Calculated properties

r2SCAN predicts that tetragonal Mg₃Sc₄Ta (space group P4/mmm, No. 123) has a density of states within about 0.2 eV of the Fermi level of 0.965 states/eV per atom.
r2SCAN predicts that rhombohedral BaAlCu₂ (space group R3m, No. 160) (lattice parameters set to BaMgCu₂ values) has a density of states within about 0.2 eV of the Fermi level of 0.672 states/eV per atom, a mean Fermi velocity of 4.727 10⁵ m/s, a Drude plasma energy (mean over directions) of 4.839 eV, a Drude plasma energy (in the basal plane) of 5.712 eV, a Drude plasma energy (along c) of 2.234 eV and a resistivity times mean free path, ρλ (mean over directions) of 14.47 10⁻¹⁶ Ω m².
PBEsol predicts that tetragonal TiAgZnCd (space group P4mm, No. 99) has a density of states within about 0.2 eV of the Fermi level of 0.692 states/eV per atom, a mean Fermi velocity of 4.082 10⁵ m/s, a shear modulus (Hill average) of 42.98 GPa, a Young's modulus (Hill average) of 114.0 GPa, an elastic constant C11 of 160.4 GPa and an elastic constant C12 of 73.80 GPa.
rVV10 gives monoclinic PdNb₂S₄Se₂ (space group C2/m, No. 12) (-0.5% axial strain in the [010] direction) a density of states within about 0.2 eV of the Fermi level of 0.174 states/eV per atom, an energy relative to the unstrained cell of 0.236 meV/atom and a uniaxial stress, positive in tension of -0.758 GPa.
HISS gives orthorhombic ScIrGa₂ (space group Cmcm, No. 63) (at 4.5 GPa) a density of states within about 0.2 eV of the Fermi level of 0.428 states/eV per atom.
WC predicts that Sc3C2 (space group P-3m1) (at 15 GPa) has a density of states within about 0.2 eV of the Fermi level of 0.347 states/eV per atom.
r2SCAN predicts that tetragonal ordered WGe₀.₅Si₁.₅ (space group P4mm, No. 99) has a density of states within about 0.2 eV of the Fermi level of 0.084 states/eV per atom, a Drude plasma energy (mean over directions) of 2.662 eV, a Drude plasma energy (in the basal plane) of 2.541 eV, a Drude plasma energy (along c) of 2.888 eV, a resistivity times mean free path, ρλ (mean over directions) of 51.45 10⁻¹⁶ Ω m² and a resistivity times mean free path, ρλ (in the basal plane) of 55.94 10⁻¹⁶ Ω m².
HSE06 predicts that cubic ordered Hf₀.₅Zr₀.₅W₂ (space group F-43m, No. 216) has a density of states within about 0.2 eV of the Fermi level of 0.278 states/eV per atom.
WC gives VPd3Se4 (space group P-43m) a density of states within about 0.2 eV of the Fermi level of 1.081 states/eV per atom.
LDA predicts that 2H-tantalum disulphide (space group P6₃/mmc, No. 194) (+3% axial strain in the [1-100] direction) has a density of states within about 0.2 eV of the Fermi level of 0.816 states/eV per atom.
r2SCAN+D3(BJ) predicts that Ca2Pd3Sn2 (space group R3m) has a density of states within about 0.2 eV of the Fermi level of 0.536 states/eV per atom.
SCAN predicts that Zr2ZnAl3 (space group R-3m) has a density of states within about 0.2 eV of the Fermi level of 0.503 states/eV per atom.
SCAN+rVV10 gives tetragonal LaAg₂Al₂ (space group I4/mmm, No. 139) a density of states within about 0.2 eV of the Fermi level of 0.569 states/eV per atom.
HSE03 gives tetragonal Ba₂Sb (space group I4/mmm, No. 139) (-1% axial strain in the [110] direction) (remark: doubtful) a density of states within about 0.2 eV of the Fermi level of 0.445 states/eV per atom.
r2SCAN predicts that hexagonal V₃N (space group P6₃22, No. 182) (lattice parameters set to Co₃N values) has a density of states within about 0.2 eV of the Fermi level of 1.002 states/eV per atom.
LDA gives trigonal CaNi₂PdZn₂ (space group P-3m1, No. 164) a density of states within about 0.2 eV of the Fermi level of 0.432 states/eV per atom.